First-principles data

1T-HfS2, start: r²SCAN, carriers: electrons
functional: G0W0@r2SCAN, with spin-orbit coupling where it matters, at 300 K
G0W0 electron density-of-states effective mass: 2.20 m_0

CaLu2ZrTe6 in #12, start: r²SCAN, carriers: electrons
functional: G0W0@r2SCAN, with spin-orbit coupling where it matters, at 300 K
G0W0 electron density-of-states effective mass: 1.05 m_0